hybrid DFT (HSE06) gives Al<sub>2</sub>Ge<sub>2</sub>O<sub>7</sub> (space group #2) a bulk modulus calculated with the HSE06 hybrid functional of 238 GPa, a modulus of rigidity from HSE06 of 138 GPa and an elastic modulus E at the HSE06 level of 347 GPa. r2SCAN+U predicts that strontium manganese oxide (SrMn<sub>7</sub>O<sub>8</sub>) (space group #156) has a compression modulus of 107 GPa. DFT (r2SCAN) gives a (012)-oriented Nb<sub>4</sub>RuBa<sub>3</sub>LiO<sub>15</sub> surface (space group #26) a surface energy γ of 1.0 J m-2. r2SCAN+rVV10 gives VTi<sub>2</sub>SiP<sub>5</sub> (space group #19) a ΔE vs. competing phases of 84 meV atom⁻¹, an E<sub>coh</sub> of 4.92 eV atom⁻¹ and a DOS(E<sub>F</sub>) of 0.23 per eV per atom.